Simulation summary

According to GLLB-SC, orthorhombic NaO3Ta (Pnma) has a mh* (harmonic average over directions) of 2.315 m_e.

At the DFT-LDA level, Bi4S3Te3 (Cm) (+0.8% biaxial strain in the (100) plane) shows a mh* (harmonic average over directions) of 0.376 m_e.